DFT-r2SCAN predicts that V_O near the a-La₂O₃/a-HfO₂ interface (distance from interface 1 into the amorphous HfO₂: 0.5 Å) (remark: one site in one model; the glass itself may hold the carrier; a lower structure may be missing; the same calculation in HSE06 missed its lab check) has a Fermi level above the amorphous La₂O₃ VBM at which charge states +2 and +1 have equal formation energy of 2.86 eV. DFT-HSE06 gives Ca on Y's site next to F on O's site in cubic Y2O3 [Ia-3] (in its lowest form at each charge) (remark: not checked against measurements) a P_min (q = 0), lowest principal value of the elastic dipole tensor Pij (P > 0 for expansion) of 1.8 eV, a middle principal value of the elastic dipole tensor Pij at q = 0 (positive = expands the crystal) of 2.6 eV and a P1 in the 0 charge state (elastic dipole principal values ordered P1 ≥ P2 ≥ P3, positive for dilatation of the crystal) of 3.1 eV. B3LYP-D4/C-PCM predicts that the first intermediate in HF-induced Ga–As bond rupture in water for a Ga(OH)₂(H₂O)–AsH₂ cluster representing GaAs (6 further explicit waters, etchant at 1 mol/L, a path on which the metal first binds the new group; at this point: with the bond whole and a new group other than water on the metal) has a Ga-As bond distance (bond to the leaving group) of 2.421 angstrom, an internuclear separation R(Ga–F) of the new bond of 1.863 angstrom and an angle of the new bond relative to the bond to the leaving group of 114 deg. r²SCAN+rVV10 on rev-vdW-DF2 geometries gives an ordered monolayer of the alcohol C10H5F17O (R-OH → RO* + ½ H2, R = 1H,1H,2H,2H-perfluorodecyl) on bare TiN(100) (2.8 molecules per nm², 1 per cell) (remark: not checked against measurements) a grafting energy per molecule from the vapour onto the ungrafted surface (favourable when negative) of -2.19 eV and a bare-surface work function Φ0 of 2.79 eV.